Simulation summary

| Formula | Space group | Theory | Remark | Mixing enthalpy with respect to R-3m Ti2V3Cu and R-3m Ta2V3Cu [meV per atom] |
|---|---|---|---|---|
| rhombohedral Cu1 Ta1 Ti1 V3 | R3m | r2SCAN+SOC | doubtful: it includes the strain energy of another functional's geometry | 5.911 |